Computed values

We ran r²SCAN on a nearest-neighbor N_O–Hf_In pair in cubic In2O3 (ground-state structure at each charge state q) (remark: the pair may not be bound; not checked against measurements) and found that its ΔV_rel (q = +1, EF = EV) is 1.3 Å3 and its Ω_rel for q = +1 with EF at the conduction-band minimum is 6.7 Å3. When a regular Si-Si bond with added O (charge 0; 1.5 Å into the Si from the interface; nearest its centre are O at 0.4 Å, Si at 1.5 Å and Si at 1.5 Å) in a stack of SiO2/Si(001) stack (structure 3) is calculated with PBEsol on HSE06 geometries (remark: atoms' shifts narrowly missed their lab check; one small model of the interface), the initial-state contribution to the defect-induced Si 2p binding-energy shift ΔEB of an individual atom 1.5 Å from the defect center (algebraically lower of 2 distinct shifts at that distance) is 0.43 eV, the defect-induced chemical shift of the silicon 2p binding energy (initial state, one atom, higher-valued of 2 environments at 1.5 Å from the defect centre) is 0.57 eV, the defect-induced initial-state ΔEB(O 1s) for one atom at a distance of 2.3 Å from the defect center is 0.11 eV, the initial-state contribution to the defect-induced O 1s binding-energy shift ΔEB of an individual atom 2.4 Å from the defect center (algebraically lower of 2 distinct shifts at that distance) is -0.03 eV, the defect-induced chemical shift of the oxygen 1s binding energy (initial state, one atom, higher-valued of 2 environments at 2.4 Å from the defect centre) is 0.07 eV and the defect-induced initial-state ΔEB(Si 2p) for one atom at a distance of 3.2 Å from the defect center is -0.05 eV. We ran r2SCAN ΔSCF on r2SCAN+rVV10 geometries on a C atom (bonded to 2 H and 2 C; C-C 1.52 to 1.53 Å) of intact adsorbed BuPO3H2 on clean Mo(110) (0.65 nm⁻² coverage) (remark: its lab check passed, but had no case like this) and found that its C 1s core-level binding energy relative to EF (calibrated against one experimental peak) is 284.95 eV. We ran RPBE on Th diffusion along the Σ3(112)[1-10] symmetric tilt GB in fcc Ir (remark: the same calculation in r2SCAN missed its lab check) and found that its Q ∥ [1-10] (incl. any defect formation) is 2.47 eV, its Q ∥ [11-1] (incl. any defect formation) is 3.29 eV, its change in diffusion activation energy from bulk to boundary (direction of lowest activation energy) is -0.39 eV and its lowest grain-boundary diffusion activation energy relative to bulk, including the segregation energy is -2.33 eV. We ran r²SCAN on an In atom (bonded to 5 O; 3.85 Å from the defect) at an O vacancy (charge 0; the missing O was bonded to 3 In and 1 Zn; nearest metals In at 1.8 Å, In at 2.0 Å, Zn at 2.5 Å, In at 2.7 Å and In at 3.5 Å) in amorphous In-Zn oxide (In:Zn = 1:3) (remark: not checked against measurements; a learned potential made the glass; it may ionize in a larger cell; with the core hole its sign may differ) and found that its initial-state indium 1s core-electron binding energy minus its mean value in the film without defects is -0.09 eV and its In 1s binding energy shift in the initial-state approximation, relative to the same atom without the defect is 0.05 eV. When a Ga atom (bonded to 5 O; to 4 O without the defect; 2.74 Å from the defect) at interstitial H (charge -1; as a hydroxyl; nearest metals Ga at 2.5 Å, In at 2.7 Å, Ga at 2.7 Å, In at 2.9 Å and Ga at 3.1 Å) in amorphous In-Ga-Zn oxide (In:Ga:Zn = 3:1:1) is calculated with LAK on r2SCAN geometries (remark: such values missed their lab check; a learned potential made the glass; it may ionize in a larger cell; metals trap two of the electrons, and in HSE06 such forms are almost never as stable as charge +1; includes a lasting rearrangement of the glass), the ⁷¹Ga QCC (C_Q) is 19.5 MHz. We ran TASK on r2SCAN+rVV10 geometries on a shorted metal-ferroelectric-metal structure of Pca2_1 Hf0.5Zr0.5O2(001) with O-terminated IrO2(100) as top and bottom electrodes (8 cation planes thick, ordered alloy, rutile IrO2 strained to fit the film, abrupt single-domain model, polarization counted from cubic fluorite, with 1/2 O added for each outermost cation at its top interface, polarized toward the top interface, reached by spontaneous reversal from the opposite polarity) (remark: not checked against measurements) and found that its internal electric field along the film normal (positive along the polarization) is -6.3 MV/cm. We ran LAK on r2SCAN geometries on heavily lead-doped 3C-SiC (F-43m) with 1.56% silicon-site substitution (7.6×10²⁰ cm⁻³) (non-SOC calculation, ordered array of neutral impurities, host at its undoped r2SCAN lattice constants) (remark: not checked against measurements) and found that its calculated bandgap of the undoped material is 2.134 eV and its calculated eigenvalue gap between occupied and empty bands of the doped system on the k-mesh used is 2.101 eV. When the band of the Si-O stretch of OH bonded to Hf and Si (one mode per cell) at the reacting site before the step O-HfCl3* + NH3 → O-HfCl2(NH2)* + HCl (earlier: HfCl4 binds at O-H and loses Cl as HCl) on (101)-oriented alpha-cristobalite SiO2 with 4.9 Q3 Si-OH surface sites per nm² (1.6 nm² supercell) is calculated with rev-vdW-DF2, the avg. bond length (stretching bonds) is 1.688 Å. When a nearest-neighbor Ti_Al–C_N pair in wurtzite AlN (P63mc) (q = -1, S = 1/2, approximate Cs symmetry) is calculated with PBEsol on HSE06 geometries, the total aluminum spin population is 0.13 electrons, the total carbon spin population is -0.02 electrons, the total nitrogen spin population is 0.14 electrons and the total titanium spin population is 0.74 electrons. When a polar o-phase (Pca21) HfO2 (100) film with 6 layers of metal ions and vacuum on both sides (polar c axis, coverage of 4 H2O per 25 Å² on each face) is calculated with r2SCAN+rVV10 (remark: not checked against measurements; the bare film is only metastable; some molecules are loosely bound and turn easily; sensitive to the arrangement of H), the shift in bulk-based ionization potential from the bare-slab value (averaged over both surfaces) is -2.40 eV. We ran r2SCAN+rVV10 on a shorted capacitor of polar (Pca21) Hf0.5Zr0.5O2 (001) between Si-ended CoSi2(001) electrodes (8 cation planes thick, ordered alloy, fluorite-type CoSi2 strained to fit the film, abrupt single-domain model, polarization counted from cubic fluorite, with 1/2 O removed and 1/2 N added for each outermost cation at its top interface, polarized away from the top interface, planes counted from the interface that the polarization points away from) (remark: not checked against measurements; the electrode is strained by up to 5.1%) and found that its out-of-plane polar off-centering of cations relative to anions in cation plane 2 is 0.29 Å, its out-of-plane polar off-centering of cations relative to anions in cation plane 3 is 0.29 Å, its out-of-plane polar off-centering of cations relative to anions in cation plane 4 is 0.29 Å, its out-of-plane polar off-centering of cations relative to anions in cation plane 5 is 0.29 Å, its out-of-plane polar off-centering of cations relative to anions in cation plane 6 is 0.30 Å and its out-of-plane polar off-centering of cations relative to anions in cation plane 7 is 0.28 Å.